DFT results

At the r2SCAN+rVV10 level, the reaction O-H* + O-AlEt2* → (O)2AlEt* + C2H6 (later ligand exchange; following O-H* + AlEt3 → O-AlEt2* + C2H6; the grafted Al is bonded to one O and one OH of the surface) on hydroxylated hexagonal La2O3(0001), with 10.0 OH per nm² (1.20 nm² cell) (remark: may be largely strain; other bonds change too) shows a length of the new Al-O bond in the product of 1.77 Å.